DFT results

tetragonal Ca2Y3Co5C5 in No. 81 | r²SCAN | formation energy: -0.2 eV/atom
monoclinic RhTiS3 in No. 14 | r²SCAN+rVV10 | magnetic moment: 0.0 μB/atom
orthorhombic CaCuO2 in No. 65 | r²SCAN+U+rVV10 | magnetic moment: 0.0 μB/atom
monoclinic Zr2PtSb4 in No. 11 | r²SCAN+rVV10 | density: 9.03 g/cm³ | energy above competing phases: 94 meV/atom | states at Fermi level: 0.39 per eV per atom